Simulation summary

According to rev-vdW-DF2, Co(CH2CHCH2)(CO)3* → Co(CO)3* + CH2CHCH2* on Co-precovered, Si-terminated CoSi2(111) (6.1 Co/nm²) (in-plane cell area 1.49 nm²) (remark: this method missed its lab check on clean surfaces' barriers; the barrier may be far too high, as the path may not begin at the reactant's lowest pose; a lower path, on which other bonds change too, may exist; only an estimate, as no saddle converged; it binds differently on the clean surface; the clean surface's value is doubtful) has a transition-state destabilization relative to the clean surface, both energies referenced to the gas (positive = less stable) of -2.09 eV.